crystal  space group  case  functional  cell volume per atom [A^3/atom]
Ag3 As5 Ru2  Cmc2₁  -  r2SCAN+rVV10  17.2
Ca2 La6 N9 Ni3 Y1  C2/m  -  r²SCAN  16.8
Cr1 La1 O6 Sr1 Tc1  P2₁  -  r2SCAN+U  12.1
CdZnSn2Sb4  Pc  -  r2SCAN+rVV10  32.7
Ca2 Cu3 Nd2 O8  I4/mmm  -  r2SCANh  12.2
Hf1 Mn1 Sn2  P3̄m1  -  r²SCAN  22.9
S2 Se1 Tl6  P31m  -  HSE06+D3  28.2
Ga19 O15 Ru4  P1̄  no spin  r²SCAN  11.6
Ga3 O6 Rh1  R3  -  r2SCAN+rVV10  9.9
Mn1 Rh1 Si1  P6̄2m  -  r²SCAN  13.8
Au1 Nb1 Se4  C2/m  -  r2SCAN+rVV10  23.5
ErMo3  P4/n  -  r²SCAN  19.5
SrCa4Si2  I4/mmm  -  r²SCAN  34.3
Co3 Cu1 O4  C2/m  -  r2SCAN+U  11.6
Be1 H7 K1 Os1  P1̄  -  r²SCAN  11.1
LaSc3InN5  Cm  -  r²SCAN  13.2
Ag1 Cr1 Ge2  Amm2  -  r²SCAN  19.1
C1 Sb7  P2/m  -  r2SCAN+rVV10  28.8
CuAl2Sn2P5  P1  -  r2SCAN+rVV10  21.6
Ga3 Mg4 Mn3  Pmna  -  r²SCAN  17.6
Ba1 La3 Mn4 O12  I4/mmm  -  r²SCAN  11.8
LuPd2  P6422  -  r²SCAN  17.8
W6C5  P63/mcm  -  r²SCAN  11.0
Ba1 Nb1 Se5 Zr1  P1̄  -  r²SCAN  27.8